Calculated properties

Calculations on Ge1 S2 (Fdd2) with MACE-MPA-0 (machine-learned potential) yield a ΔHf of -0.3 eV atom⁻¹. Measurements on Ge1 S2 (phase not stated) find a formation enthalpy of -125.4 kJ/mol (298 K).
Calculations on C1 Si2 (Cm) with r²SCAN (remark: doubtful: it includes the strain energy of another functional's geometry) yield a ΔHf of 0.2 eV atom⁻¹.